First-principles data

| crystal | symmetry | case | theory | result |
|---|---|---|---|---|
| B2 MgLu | Pm-3m | - | PET-MAD-S 1.6 (machine-learned potential) | shear modulus (Hill average) 29.56 GPa; Young's modulus (Hill average) 72.68 GPa; elastic constant C11 66.66 GPa; elastic constant C12 33.81 GPa; elastic constant C44 43.79 GPa; Poisson's ratio (Hill average) 0.229 |
| ordered InP0.5As0.5 | P-4m2 | - | SevenNet-l3i5 (machine-learned potential) | shear modulus (Hill average) 26.60 GPa; Young's modulus (Hill average) 68.01 GPa; elastic constant C11 87.97 GPa; elastic constant C12 25.63 GPa; elastic constant C13 37.85 GPa; elastic constant C33 81.74 GPa |
| half-Heusler SnPtZr | - | - | DFT-PBEsol | shear modulus (Hill average) 69.02 GPa; Young's modulus (Hill average) 179.3 GPa; elastic constant C11 228.0 GPa; elastic constant C12 108.9 GPa; elastic constant C44 76.18 GPa |
| ordered Hf0.5Ti0.5TaSi4 | Pm | - | PET-OMAD-S (machine-learned potential) | shear modulus (Hill average) 83.26 GPa; Young's modulus (Hill average) 210.4 GPa; Poisson's ratio (Hill average) 0.263; longitudinal speed of sound in a polycrystal 5.822 km/s; transverse speed of sound in a polycrystal 3.301 km/s; elastic Debye temperature 445.9 K |
| Mg3Si2GeP6 | P31m | - | MACE-MPA-0 (machine-learned potential) | shear modulus (Hill average) 15.76 GPa; Young's modulus (Hill average) 43.00 GPa; elastic constant C11 63.80 GPa; elastic constant C12 44.11 GPa; elastic constant C13 36.18 GPa; elastic constant C33 130.6 GPa |
| ScBiO3 | R3c | at 5 GPa | DFT-PBEsol | shear modulus (Hill average) 54.34 GPa; Young's modulus (Hill average) 144.4 GPa; elastic constant C11 255.0 GPa; elastic constant C12 155.3 GPa; elastic constant C13 87.65 GPa |
| ordered Hf0.5Ti0.5N | P-3m1 | - | PET-OMat-S (machine-learned potential) | shear modulus (Hill average) 124.3 GPa; Young's modulus (Hill average) 316.2 GPa; elastic constant C11 392.7 GPa; elastic constant C12 94.66 GPa; elastic constant C13 160.7 GPa; elastic constant C33 505.0 GPa |
| Ti3Cu | Pm-3n | - | DFT-PBEsol | shear modulus (Hill average) 59.17 GPa; Young's modulus (Hill average) 154.7 GPa; elastic constant C11 238.2 GPa; elastic constant C12 81.57 GPa; elastic constant C44 49.00 GPa; Poisson's ratio (Hill average) 0.307 |